DFT results

A Bi_Ta center in MoTaS4 (P-6m2, No. 187) (on 1 of 4 sublattice sites) was studied in PBE (remark: doubtful: it includes the strain energy of another functional's geometry), where its substitution energy E_sub equals 5.47 eV.

Within PBEsol, the (100) surface of MnCoCTe (Pmn2_1, No. 31) (4.4-Å-thick slab) is found to have a net magnetization of 0.58 μB per atom.

The (11-20) surface of Zn4MgS4Se (R3m, No. 160) (3.9-Å-thick slab) was studied in PBEsol, where its surface formation energy equals 0.40 J/m2.

BaAl2TiO6 (R-3) was studied in PBE, where its cell volume per atom equals 13.9 Å³ per atom.

Within PBEsol, the (001) surface of cubic ZrN (6.8-Å-thick slab) is found to have a surface formation energy of 1.59 J/m2.

Within optB88-vdW, a sheet of TaSnSe2S2 (Pm) (1 layer) is found to have an electronic DOS in a window of about ±0.2 eV centered on the Fermi energy of 0.369 states/eV per atom.

A Cu_Ni center (site 1 of 2) in Ni3CoSi8 (P4/mmm, No. 123) (on 1 of 12 sublattice sites) was studied in PBE, where its cell parameter a equals 3.837 Å, its lattice constant c equals 10.85 Å, its ⟨d⟩ from the doped site to its 8 NNs equals 2.400 Å and its volume change per atom equals 0.832 %.

Within r2SCAN, the (110) surface of SnHfS4 (Imma, No. 74) (5.2-Å-thick slab) is found to have an E_vac − E_VBM of 6.25 eV.

Within r2SCAN+rVV10, a sheet of W4S3O5 (Cm) (2 layers) is found to have a cleavage energy of 0.32 J/m2.

Pb3Sn9O16 (C222, No. 21) was studied in r2SCAN, where its hole effective mass m_h* harmonically averaged over directions equals 0.942 m_0, its VRH shear modulus G equals 18.08 GPa, its Young's modulus E in the Hill approximation equals 48.91 GPa, its highest zone-center phonon frequency of the computed cell equals 596.5 1/cm, its mixing energy relative to Pb3O4 and Sn3O4 in the P42/mbc structure equals 187.9 meV atom⁻¹ and its polycrystalline Poisson's ratio ν (Hill average) equals 0.353.

Within r2SCAN, B substituting for N (next to 4 Hf and 2 Zr) in HfZrN (Cmmm) (1 in 8) is found to have a cell parameter a of 7.549 Å, a cell length b of 7.703 Å, a lattice constant c of 3.310 Å, a ⟨d⟩ from the doped site to its 6 NNs of 2.335 Å and a volume change per atom of 1.823 %.

AgYTe2 (P-42_1m, No. 113) was studied in r2SCAN+rVV10 (remark: doubtful: it includes the strain energy of another functional's geometry), where its formation enthalpy equals -1.08 eV/atom.

The (110) surface of rutile HfO2 (P42/mnm) (13.5 Å film) was studied in r2SCAN, where its E_vac − E_CBM equals 3.42 eV. Experimentally, HfO2 (phase not stated) has an electron affinity of 2.5 eV.

The (110) surface of RuAl2 (Fm-3m, No. 225) (6.1-Å-thick slab) was studied in PET-OMat-S (machine-learned potential), where its surface formation energy equals 1.37 J/m2.

The (001) surface of Ag2Mg (Cmcm, No. 63) (9.5-Å-thick slab) was studied in r2SCAN (remark: doubtful: the k-mesh, or the interpolation on it, may be too coarse), where its workfunction equals 4.18 eV.

Ru3TiSc2 (P-3m1, No. 164) was studied in PBE (remark: doubtful: it includes the strain energy of another functional's geometry), where its mixing energy relative to ScRu and TiRu in the Pm-3m structure equals 1.259 meV atom⁻¹.